Calculated properties

r²SCAN+rVV10 gives the (111) surface of SnPo (Fm-3m) (remark: may be polar) a surface energy σ of 0.6 J m-2.
r2SCAN predicts that the (001) facet of monoclinic BiAsO₃ (Cc) (remark: may be polar) has a surface energy σ of 0.5 J m-2.
r2SCAN predicts that the (201̄) facet of triclinic Cu₄B₄TeSe₇ (P1) has a surface energy σ of 0.3 J m-2.
r²SCAN+rVV10 predicts that the (110) facet of tetragonal BaC₂ (I4/mmm) has a surface energy σ of 0.4 J m-2.
r2SCAN predicts that the (102) facet of tetragonal BeGeB₂N₄ (I4̄2m) has a surface energy σ of 1.9 J m-2.
r2SCAN predicts that the (022̄1) facet of rhombohedral K₆CdTl₆Pb₆ (R3̄) (remark: perhaps lowered by a distortion) has a surface energy σ of 0.2 J m-2.
r²SCAN+rVV10 predicts that the (110) facet of orthorhombic FeTeSe (Pmn2₁) (no spin) has a surface energy σ of 0.9 J m-2.
r²SCAN+rVV10 predicts that the (110) facet of tetragonal CaHf₃S₆ (I4₁/amd) has a surface energy σ of 0.7 J m-2.
r2SCAN gives the (111) facet of tetragonal Zr₄Si₇ (P4̄m2) a surface energy σ of 1.7 J m-2.
r2SCAN predicts that the (103) facet of tetragonal Ba₄NiP₂ (I4̄2d) (no spin) (remark: perhaps lowered by a distortion) has a surface energy σ of 0.5 J m-2.
PBEsol gives the (100) facet of triclinic La₂Ga₃AlN₆ (P1) a surface energy σ of 1.4 J m-2.
r2SCAN gives the (112) surface of Ag2FeSnS4 (I-4) (remark: may be polar) a surface energy σ of 0.4 J m-2.
r2SCAN predicts that the (111̄) facet of monoclinic Ti₂Ta₂O₉ (C2/m) has a surface energy σ of 0.8 J m-2.
r²SCAN+rVV10 predicts that the (203) surface of Pd2Pt (Pnma) has a surface energy σ of 2.0 J m-2.
r2SCAN gives the (21̄1̄3) facet of rhombohedral Ra₃PbO (R3̄) (remark: perhaps lowered by a distortion) a surface energy σ of 0.1 J m-2.
r²SCAN+rVV10 gives the (0001) facet of rhombohedral NaLaCd₂Te₂S₂ (R3̄m) a surface energy σ of 0.4 J m-2.
r2SCAN predicts that the (110) facet of cubic Ru₂HfGa (Fm3̄m) has a surface energy σ of 2.1 J m-2.
r2SCAN predicts that the (110) facet of monoclinic CaV₂O₆ (C2/m) has a surface energy σ of 0.7 J m-2.
r2SCAN gives the (101̄3) facet of trigonal Ta₉Ir₈AuGa₂Ge₇ (P3m1) (remark: may be polar) a surface energy σ of 2.2 J m-2.
r²SCAN+rVV10 predicts that the (021) facet of orthorhombic PF₃ (Pnma) has a surface energy σ of 0.1 J m-2.
r²SCAN+rVV10 predicts that the (11-28) surface of Ca4Zn2Te3 (P-3m1) has a surface energy σ of 0.7 J m-2.
PBEsol predicts that the (211) surface of Al3Si (Pm-3m) has a surface energy σ of 0.9 J m-2.
r²SCAN+U gives the (101̄4) facet of rhombohedral CdNiO₃ (R3̄) (no spin) (remark: may be polar) a surface energy σ of 1.4 J m-2.
r²SCAN+rVV10 predicts that the (120) surface of Al3Ge10P3 (Pmm2) has a surface energy σ of 1.3 J m-2.
r²SCAN+rVV10 predicts that the (110) facet of tetragonal Nb₃Ag (P4/mmm) has a surface energy σ of 2.3 J m-2.
r2SCAN gives the (001) facet of orthorhombic LiBiS₂ (Pnma) a surface energy σ of 0.2 J m-2.
r²SCAN+U predicts that the (110) facet of double perovskite Ba₂NiWO₆ has a surface energy σ of 1.1 J m-2.
r²SCAN+rVV10 predicts that the (100) surface of Bi2OF4 (P21/m) has a surface energy σ of 0.2 J m-2.
r²SCAN+rVV10 predicts that the (112̄0) facet of rhombohedral Bi₂PTeI (R3m) has a surface energy σ of 0.5 J m-2.
r2SCAN gives the (101̄2) facet of hexagonal W₂ReC₃ (P6̄m2) a surface energy σ of 3.7 J m-2.
r²SCAN+rVV10 gives the (101̄1) facet of trigonal AlSb₃ (P3m1) (remark: may be polar) a surface energy σ of 0.4 J m-2.
r2SCAN gives the (101̄2) facet of hexagonal Ti₅Sn₃ (P6₃/mcm) a surface energy σ of 1.5 J m-2.